Computed values

* Pd₁₃As₂ [P1̄, #2]: r2SCAN shear modulus 31 GPa, E-modulus 87 GPa
* rock-salt magnesium sulphide [Fm3̄m, #225]: the RPA on two polymorphs random phase approximation correction to the energy above the starting structure 0.0 meV atom⁻¹, energy with respect to the starting phase in the random-phase approximation 0.0 meV atom⁻¹
* dicalcium silicide [P6̄2m, #189]: r2SCAN cell volume per atom 27.8 Å³/atom
* GeAsSe [P-3m1], start: HSE06: G0W0 from HSE06 with spin-orbit coupling class margin from G₀W₀ quasiparticle energies 0.34 eV, E_inv (G0W0, negative for inverted bands) 0.34 eV
* scandium oxide bromide (0001) [R3̄m, #166]: r2SCAN+D4 valence band maximum below the vacuum level 7.15 eV
* CsRaLaMoO6 [F-43m]: HSE06 net magnetic moment μ 0.00 μ_B/atom
* Ga₂Ti₅N₃ [R3̄m, #166]: r2SCAN bulk modulus B_0 185 GPa
* GeTaN₃ [C2/m, #12]: r2SCAN cell volume per atom 11.6 Å³/atom
* Cs₂BaFe₁₂O₂₀ [Fm3̄, #202]: r2SCAN+U cell volume per atom 16.0 Å³/atom
* CoGaGeO₅ [Pnma, #62]: r2SCAN+U net magnetic moment μ 0.00 μ_B/atom
* Li6Mn2ON2S [R3m]: r2SCAN E_form -1.06 eV/atom
* TiTaBi₂ [Cmce, #64]: r2SCAN+rVV10 calculated band gap 0.00 eV
* CuScO(AsO₄) [Pnma, #62]: r2SCAN+U crystallographic density D_x 4.41 g/cc
* Nb₅O₇ [Cmmm, #65]: r2SCAN net magnetic moment μ 0.00 μ_B/atom
* Ca3Si4 [P63/m], (11-21) surface: r2SCAN (remark: may be polar) surface formation energy 0.95 J m⁻²
* allabogdanite (diiron phosphide), (101)-oriented surface: r2SCAN vacuum work function 4.46 eV
* NiSnSb₂S₆ [Pnnm, #58]: r2SCAN+rVV10 maximum on-site magnetic moment 1.34 μB, magnetisation μ_0M 0.00 T, energy of the lowest non-ferromagnetic order relative to the ferromagnetic state -16 meV per magnetic atom
* La2Fe4AlSi3 [Amm2]: r2SCAN shear modulus 51 GPa, E-modulus 129 GPa
* Mn₆Fe₁₇O₃₂ [C2/m, #12]: r2SCAN+U crystallographic density D_x 4.86 g/cc
* Ca₄Mg₃CdAs₄I₄ [P3̄m1, #164]: HSE06 E_form -1.28 eV/atom
* Ca₄O₃ [P4/nmm, #129]: r2SCAN cell volume per atom 17.2 Å³/atom
* Cr2SnSe5 [Pnna]: r2SCAN+rVV10 E_form -0.67 eV/atom
* cubic antiperovskite Mn₃AgN: r2SCAN magnetization allowing for noncollinear spins 1.26 T, E_FM − E_min (minimum over collinear and non-collinear orders) 30 meV per magnetic atom
* Cu₃BeFe₈O₁₆ [C2, #5]: r2SCAN+U maximum on-site magnetic moment 3.97 μB, magnetisation μ_0M 0.00 T, energy of the lowest non-ferromagnetic order relative to the ferromagnetic state -48 meV per magnetic atom
* Fe₃Ag [Pm3̄m, #221]: r2SCAN crystallographic density D_x 8.51 g/cc, signed distance to the hull of all other phases (positive above) 331 meV atom⁻¹, cohesive energy per atom 3.89 eV/atom, N(E_F) 1.08 per eV per atom
* BaC [Amm2, #38]: the learned potential PET-MAD, at its own relaxed structure and not DFT's volume after relaxation with a machine learning potential 28.83 Å³/atom, ML-potential energy of formation for structures optimised with the same potential -0.108 eV/atom, formation energy with respect to competing phases, with relaxations and energies from the same ML interatomic potential 33 meV atom⁻¹
* Al₂SnO₅ [Pnnm, #58]: r2SCAN+rVV10 cell volume per atom 12.3 Å³/atom
* Cd₆BeNiCr₁₆S₃₂ (201̄) [Cm, #8]: r2SCAN (remark: may be polar) surface formation energy 0.92 J m⁻²
* ScMgCrH₆ [F4̄3m, #216]: r2SCAN crystallographic density D_x 3.01 g/cc, signed distance to the hull of all other phases (positive above) 46 meV atom⁻¹, cohesive energy per atom 2.90 eV/atom, N(E_F) 0.06 per eV per atom
* Pt₃Ge₂ [Cmcm, #63]: r2SCAN crystallographic density D_x 14.99 g/cc, signed distance to the hull of all other phases (positive above) 10 meV atom⁻¹, cohesive energy per atom 5.40 eV/atom, N(E_F) 0.36 per eV per atom
* MnAl₃Ge [Cmcm, #63]: r2SCAN maximum on-site magnetic moment 3.16 μB, magnetisation μ_0M 0.00 T, magnitude of the spin polarisation P at the Fermi energy 0.00 %, energy of the lowest non-ferromagnetic order relative to the ferromagnetic state -51 meV per magnetic atom
* Ge2MoO6 [C2/c]: r2SCAN+U maximum on-site magnetic moment 1.07 μB, magnetisation μ_0M 0.20 T, energy of the lowest non-ferromagnetic order relative to the ferromagnetic state 1 meV per magnetic atom